Ti at the Σ5 (310)[001] symmetric tilt grain boundary in bcc W, one solute atom per 0.79 nm²
functional: r2SCAN
remark: this method missed its lab check
segregation energy from a substitutional site in bulk W (negative if bound) (most stable site): 0.09 eV